DFT results

compound	space group	method	result
PdAl₃	P2₁/m, monoclinic	r2SCAN meta-GGA	elastic stiffness C11 110 GPa; elastic stiffness C12 80.6 GPa; elastic stiffness C13 96.0 GPa; elastic stiffness C22 207 GPa; elastic stiffness C23 85.3 GPa; elastic stiffness C33 259 GPa
Hg₂In₂ClF	Pmc2₁, orthorhombic	r²SCAN+rVV10	dNN(In–F) 2.37 Å; dNN(In–Cl) 2.86 Å; dNN(Hg–In) 3.07 Å; first-neighbor distance r(Hg–Hg) 3.17 Å
NaTl₂PuF₆	C2/m, monoclinic	r2SCAN meta-GGA	magnetic moment 0.5 Bohr magnetons per atom
Ti5Pt4Au	P4/mmm	r2SCAN meta-GGA	DOS at EF 0.63 per eV per atom